DFT results

Formula; Space group; Case; Functional; Defect formation energy [eV]
Ca2Au3Ga4Al; P-4m2; neutral Ga vacancy (site 1 of 3), 30-atom cell, from the pure elements; SevenNet-0 (machine-learned potential); 0.69
C49 hafnium digermanide; -; V_Ge^0 center (8-fold site), 30-atom host supercell, Hf-rich regime; PET-OMAD-S (machine-learned potential); 0.25